We ran r²SCAN+rVV10 on the reaction O-H* + O-GeI3* → (O)2GeI2* + HI (later ligand exchange; following O-H* + GeI4 → O-GeI3* + HI; the grafted Ge is bonded to one O of the surface) on amorphous SiO2 with 4.1 OH/nm² (surface supercell of 1.45 nm²) (remark: one patch of a glass that a learned potential made) and found that its Bader charge on the reacting O atom in the transition state is -1.41 e, its Bader charge on the reacting H atom in the transition state is 0.56 e, its Bader charge on the reacting Ge atom in the transition state is 1.63 e and its Bader charge on the reacting I atom in the transition state is -0.57 e.